[PBEsol on r2SCAN geometries] Ru (P63/mmc), Ag on Ru's site at the coherent twin boundary on (10-12) (remark: not checked against measurements; the reference site may not be converged): ΔE_seg (smaller-volume site in the fault plane, negative = segregation favored) = 0.096 eV, E_seg at the most stable site near the fault, negative for binding = -0.493 eV
[r2SCAN-D4//ωB97X-D3(BJ)] reaction SnCl2(NH2)(g) + e⁻ → SnCl2⁺(g) + NH2⁻(g) + e⁻ (remark: not checked against measurements): thermodynamic threshold (T = 0 K) = 10.59 eV
[r2SCAN+rVV10] OH-bearing a-SiO2 + 4.1 HF(ads)/nm² in a rearranged geometry, 1.45 nm² surface cell (remark: a rebuilt layer, which a real surface needn't reach; from a provisional projection; one patch of a glass that a learned potential made): average ICOHP of uncleaved silicon–oxygen back bonds before the surface is modified (raised surface Si with 1 added F attached) = -9.05 eV, ICOHP_avg of retained Si–O back bonds following the modification step (lifted surface Si coordinated by 1 introduced F) = -9.19 eV
[TASK on r2SCAN geometries] Mo-doped SnO2 (P42/mnm, 3.12% of Sn sites substituted, 8.6×10²⁰ cm⁻³), regularly spaced neutral dopants, constrained to the pristine r2SCAN cell, no SO coupling (remark: not checked against measurements): theoretical mean energy of the second-lowest majority-spin Mo d level in the gap (above the valence band edge) = 2.52 eV, theoretical bottom of the second-lowest majority-spin Mo d level in the gap (above the valence band edge) = 2.51 eV, theoretical top of the second-lowest majority-spin Mo d level in the gap (above the valence band edge) = 2.53 eV, filling of the second-lowest majority-spin Mo d level in the gap = 100 %, share on Mo of the second-lowest majority-spin Mo d level in the gap = 72 %
[r2SCAN+rVV10] NH2/NH-terminated β-Si3N4(0001) (6.0 NH2/nm², 6.0 NH/nm²), etch step (*N)2(*NH)SiF + HF(g) + H2O(g) → (*N)2SiF2···*NH2 + H2O(g) (HF adding across the Si-N back bond (to *NH), with H2O as the proton's relay; biaxially strained by +4%), 1.62 nm² surface cell: interatomic distance between the newly bonded Si and F atoms in the product = 1.69 Å, interatomic distance between the newly bonded N and H atoms in the product = 1.04 Å
[HSE06 on r2SCAN geometries] amorphous In-Ga-Zn-O (In:Ga:Zn = 3:1:2), O atom (bonded to 1 In and 2 Zn; 3.13 Å from the defect) at interstitial H (charge +1; as a hydroxyl; nearest metals Ga at 2.7 Å, In at 2.8 Å, In at 2.8 Å, In at 2.8 Å and Zn at 2.9 Å) (remark: such values missed their lab check; a learned potential made the glass; includes a lasting rearrangement of the glass): C_Q (e²qQ/h) of ¹⁷O = 5.00 MHz
[PBEsol ΔSCF on r2SCAN+rVV10 geometries] bare TiN(100), F atom (in C4F6; bonded to C; F-C 1.30 Å; one of 2 alike) of reacted octafluorocyclobutane (split into C4F6 (on Ti) and 2 × F (on Ti)), coverage 0.86 per nm² (remark: not checked against measurements; other products may be lower; a charge-transfer final state, so the main line may lie higher): F 1s binding energy shift relative to F bonded to C in gas-phase C4F8 (work function of the adsorbate-free surface added) = -2.70 eV
[r2SCAN+rVV10//rev-vdW-DF2] reaction Ni(CH2CHCH2)* + H* → Ni* + CH3CHCH2* on Ni-terminated δ-Ni2Si(100) (axes b < a < c) (remark: this method puts whole depositions too far uphill): reaction energy at infinite separation of the adsorbed species = 0.00 eV
[HSE06 on r2SCAN geometries] a-InGaZnO4 (low density, 5.24 g/cc), O vacancy (charge +1; the missing O was bonded to 1 Ga and 2 Zn; nearest metals Ga at 1.5 Å, Zn at 1.8 Å, Zn at 2.1 Å, Zn at 3.4 Å and Ga at 3.6 Å) (remark: not checked against measurements; a learned potential made the glass; this form is never the stable one in HSE06): RMS field spread σB of the whole In, Ga and H EPR hyperfine pattern about its center of gravity = 42.2 mT, second-moment width √M2 of the full In, Ga and H ESR hyperfine envelope omitting the nucleus with the largest share of M2 = 12.2 mT, spin PR (fraction of the ~170-atom supercell) = 0.040
[a mean-field microkinetic model on RPBE//rev-vdW-DF2 (worse than guessing on published processes)] thermal ALD of rhodium on Rh(111) with RhCl3 as the precursor, followed by NH3 and then H2, doses: 10 Pa for 2 s then 100 Pa for 10 s then 100 Pa for 10 s, with 5 s purges (remark: this model missed its lab check; self-limited growth): net Rh gain per ALD cycle at a substrate temperature of 100 °C = 1.4 atoms/nm²
[r2SCAN+rVV10] amorphous SiCN:H with a hydrogen content of 39 at.% (simulation cell Si36N22C28H54), reaction Si-N + H2S → Si-SH + H-N of one molecule with one Si-N bond, one scissile bond of 1.77 Å, selected for a low-energy TS, Si under attack linked to 2 N and 2 C, leaving-group N linked to 1 H and 2 Si at 116° and 118° to the scissile bond (remark: this method missed its lab check on reaction energies; the glass is a bond-switching model; the attacked bond doesn't fully break): overall reaction energy from the free gas molecule and guest-free glass to the product (negative if downhill) = -0.40 eV
[rev-vdW-DF2] C adsorbed on Si-terminated PtSi(011), axes b < a < c, 1.3 C atoms/nm², most stable site: maximum host-atom displacement Δr_max = 0.24 Å, energy cost of distorting the host lattice = 0.35 eV
[r2SCAN ΔSCF on r2SCAN+rVV10 geometries] uncovered (111) face of iridium, C atom (bonded to H and 2 C, and to Ir of the surface; one of 4 alike) of intact adsorbed benzotriazole, coverage 0.98 × 10¹⁴ cm⁻² (remark: its lab check passed, but had no case like this): binding energy Eb of the carbon 1s level with respect to the Fermi energy after calibration to one experimental line = 284.38 eV
[scalar-relativistic Hartree-Fock] Li–F pair (neutral atoms, isolated), lowest state found, E(AB) − E(A) − E(B) (remark: not checked against measurements): E_int at R = 0.6 Å = 55.65 eV, E_int at R = 0.7 Å = 35.81 eV, E_int at R = 0.8 Å = 20.94 eV, E_int at R = 0.9 Å = 10.59 eV, E_int at R = 1 Å = 4.202 eV, E_int at R = 1.1 Å = 0.383 eV
[r2SCAN + SOC] CoTe2 (P-3m1), r2SCAN structure (remark: without dispersion, so weakly bound layers or chains may lie too far apart): ⟨vF⟩ = 5.87 ×10⁵ m/s
[LAK ΔSCF on r2SCAN geometries] amorphous In-Zn oxide (In:Zn = 1:1), In atom (neighbours O at 2.11, 2.11, 2.18 and 2.20 Å; H at 1.86 Å; nearest metal Zn at 3.03 Å; 1.86 Å from the defect) at an O vacancy holding one H (charge +1; as H on metal; the missing O was bonded to 2 In and 1 Zn; nearest metals Zn at 1.9 Å, In at 1.9 Å, In at 2.1 Å, Zn at 3.4 Å and Zn at 3.5 Å) (remark: not checked against measurements; a learned potential made the glass; without the cell's charged background, about 0.2 eV higher per unit of positive charge): core-electron binding energy shift ΔCEBE of In 3d from the In mean in the defect-free film = 0.33 eV
[LAK on r2SCAN geometries] amorphous In-Ga-Zn-O (In:Ga:Zn = 1:4:1), In atom (bonded to 5 O; 3.18 Å from the defect) at interstitial H (charge +1; as a hydroxyl; nearest metals In at 2.5 Å, In at 2.7 Å, Ga at 3.0 Å, In at 3.2 Å and In at 3.3 Å) (remark: such values missed their lab check, which had only other elements; a learned potential made the glass): C_Q (e²qQ/h) of ¹¹⁵In = -188 MHz
[RPBE//rev-vdW-DF2] loss of one H atom from adsorbed C2H2 to the Mo(111) surface, leaving CHC* and H* (remark: not checked against measurements): reaction energy at infinite separation of the adsorbed species = -0.34 eV
[optB88-vdW//r2SCAN+rVV10] amorphous Ta2O5 with 4.7 OH per nm², MoCl5 adsorbed on a full inhibitor layer of ethanol (bound by EtOH + OH* → C2H5O* + H2O; 4.7 per nm²), less one molecule per cell,, 1.27 nm² cell (remark: not checked against measurements; it binds more strongly between the inhibitors; one patch of a glass that a learned potential made; the slab has a lower form): adsorption energy for molecular (undissociated) adsorption, negative if favourable = -1.21 eV
[B2GP-PLYP-D3(BJ)//ωB97X-D3(BJ)] gas-phase dissociative electron attachment e⁻ + InH(NEt2) → In(NEt2) + H⁻ (remark: not checked against measurements): thermodynamic threshold (T = 0 K) = 0.37 eV
[HSE06 hybrid DFT] polar o-ZrO2 with 9.38% of the cations replaced by Be and 4.69% of the O sites left vacant as compensation, no applied stress, random alloy modelled by one Zr29Be3O61 SQS, single-domain, axis convention: 1 the longest axis, 3 parallel to P on the fluorite-referenced branch (remark: not checked against measurements; a more distorted form of the stress-free polar phase is lower): stiffness tensor element c44 = 67 GPa, stiffness tensor element c55 = 66 GPa, stiffness tensor element c66 = 83 GPa
[scalar-relativistic ωB97M-V] Si–Au pair (neutral atoms, isolated), lowest state found, E(AB) − E(A) − E(B) (remark: not checked against measurements): E_int at R = 0.25 Å = 10294.8 eV, E_int at R = 0.3 Å = 6593.6 eV, E_int at R = 0.35 Å = 4438.4 eV, E_int at R = 0.4 Å = 3092.5 eV, E_int at R = 0.45 Å = 2199.6 eV, E_int at R = 0.5 Å = 1592.4 eV
[r2SCAN+rVV10//rev-vdW-DF2] HF(ads) on Mo5Si3(110) with Si termination (remark: the same calculation in rev-vdW-DF2 missed its lab check on binding energies): Gibbs free energy change on adsorption (harmonic) at 200 °C and 10 Pa = 0.70 eV, Gibbs free energy change on adsorption (harmonic) at 300 °C and 10 Pa = 0.88 eV, Gibbs free energy change on adsorption (harmonic) at 400 °C and 10 Pa = 1.07 eV
[ωB97X-D3(BJ)] gaseous GeCl2(NMe2)2⁺, doublet, cation of: dichlorobis(dimethylamino)germane: lowest spin population on any dimethylamino ligand from Hirshfeld analysis = 0.00, highest Hirshfeld spin population of any NMe2 group = 0.95